Relaxed structures from a DFT study of the etch step *AlF2 + HF(g) → *AlF2-F + H (on 1 O) (HF splitting its H-F bond) on amorphous Al2O3 with 7.2 F per nm²

They can include metastable forms, forms that only their symmetry keeps from distorting, and reference structures, such as a clean host or a free molecule. Many lattices were held, and may come from another functional. Learned potentials proposed many of the starting structures, and made any amorphous part.

A slab (36 Al, 9 F, 7 H and 53 O atoms), relaxed in r2SCAN+rVV10 with the first 52 atoms held:
105
Lattice="10.3634 0 0 -0.0736 10.699 0 0 0 25" pbc="T T F"
H 0.559 4.656 6
H 9.607 0.713 6.199
H 5.632 10.403 6.731
O 0.467 5.129 6.829
O 9.748 10.666 6.761
H 9.216 6.821 7.071
O 5.081 10.394 7.52
H 5.85 3.325 7.611
H 1.074 0.032 7.696
O 8.667 6.339 7.703
O 9.895 2.857 7.856
O 7.309 9.059 7.923
O 7.394 1.112 8.008
O 5.21 2.731 8.013
O 2.407 3.369 8.13
Al 9.449 4.684 8.081
Al 1.776 5.05 8.104
O 2.843 6.349 8.106
Al 8.641 10.293 8.097
O 1.708 0.529 8.281
Al 1.059 2.227 8.485
Al 5.694 1.061 8.626
O 7.882 4.029 8.639
O 9.609 8.793 8.656
Al 8.473 2.212 8.85
Al 5.698 9.097 8.78
Al 8.071 7.672 8.858
O 3.776 9.044 9.201
Al 3.864 3.176 9.336
O 0.419 4.942 9.326
O 9.387 0.712 9.424
Al 3.141 7.388 9.432
O 4.031 1.361 9.509
O 6.329 7.542 9.528
Al 2.936 10.63 9.5
O 5.972 10.427 9.972
Al 6.879 4.149 10.114
O 0.801 2.328 10.245
O 5.134 4.168 10.174
Al 10.305 8.272 10.16
O 1.593 7.613 10.329
O 9.011 7.104 10.36
O 7.605 2.534 10.503
O 2.728 4.054 10.619
Al 0.226 0.58 10.739
O 4.096 6.629 10.674
Al 0.954 4.024 10.781
O 1.936 10.629 10.955
O 7.274 5.504 11.122
Al 5.875 6.843 11.183
O 9.971 9.604 11.252
Al 4.009 4.947 11.604
Al 8.887 5.932 11.686
Al 5.911 10.122 11.674
O 10.07 4.602 11.905
Al 1.994 7.252 12.042
Al 8.174 1.854 12.062
O 6.35 8.402 12.182
O 9.842 1.253 12.259
O 7.018 0.588 12.502
O 2.468 5.629 12.524
O 5.21 5.728 12.645
Al 2.627 10.45 12.648
O 4.482 10.565 12.645
O 0.316 7.464 12.677
Al 10.097 9.196 12.92
O 2.824 8.519 12.95
O 8.039 3.255 13.144
O 2.337 1.488 13.16
O 5.191 2.541 13.31
O 8.6 5.931 13.5
O 1.017 10.154 13.563
Al 9.556 4.256 13.743
Al 5.676 0.748 13.907
Al 0.574 1.18 13.858
Al 7.038 8.514 13.889
O 8.825 8.54 13.93
Al 3.559 2.361 14.037
F 0.328 2.962 13.994
Al 6.606 3.213 14.213
Al 2.234 5.249 14.264
Al 9.966 6.992 14.35
Al 5.059 5.985 14.375
O 0.519 5.442 14.491
O 3.2 3.913 14.602
Al 2.73 8.193 14.703
O 6.557 9.99 14.688
O 6.425 7.115 14.757
O 9.47 0.685 14.919
O 3.415 6.554 14.853
F 4.224 1.044 15.015
O 6.145 4.718 15.007
O 6.763 1.73 15.098
Al 7.624 5.763 15.095
F 1.031 7.901 15.162
Al 7.82 0.406 15.429
O 8.626 4.264 15.384
F 1.318 1.335 15.579
F 3.474 9.322 15.618
F 8.889 6.805 15.835
H 9.007 3.784 16.152
Al 10.216 0.947 16.577
F 8.345 0.24 17.044
F 9.777 2.517 17.045
F 0.449 10.524 17.585
